Simulation summary

## BiY2O2 in No. 139, under uniaxial strain of +1.2% in the [100] direction
GGA-PBEsol results
electronic DOS in a window of about ±0.2 eV centered on the Fermi energy: 0.122 states/eV per atom
ΔE vs. the undeformed cell: 0.709 meV per atom
uniaxial stress (+ tensile, − compressive): 0.945 GPa

## YRh3B2 in P6/mmm
GGA-PBEsol results
volume per atom: 12.9 Å³ per atom

## Mo4Mn5CrCo2 in C2/m
GGA-PBEsol results
θD from elastic constants: 564.2 K

## AlGaLi2O4 in No. 31
HSE results
calculated energy gap: 5.69 eV

## PN2Cl5 in No. 1, under 1.5 GPa pressure
HSE06+D3 results
calculated energy gap: 4.35 eV

## ZnCuLaGe2 in No. 119
PET-OMat-S (machine-learned potential) results
volume per atom: 19.1 Å³ per atom

## MoSrS4 in No. 141, (001) in-plane biaxial strain of +1.5%
r²SCAN results
orientationally averaged effective hole mass (harmonic average): 2.042 m_0
ΔE vs. the undeformed cell: 1.692 meV per atom
mean in-plane normal stress in the tension-positive convention: 0.704 GPa

## In4AlN2As3 in Cm
GGA-PBEsol results
volume per atom: 21.5 Å³ per atom